Calculated properties

GeCSi2O8 in No. 5 by r²SCAN => directionally averaged hole effective mass (harmonic mean) 2.564 m₀
Ge3Si3N8 in R-3m, +1.5% biaxial strain in the (0001) plane by PBE+D3(BJ) => calculated electronic band gap 2.53 eV
SiGe in Pnma, +2% uniaxial strain along [010] by GFN1-xTB (tight binding) => cell volume per atom 23.3 Å^3/atom
CuCaOS in No. 47, at 5 GPa by PBEsol => average vF 6.350 10⁵ m/s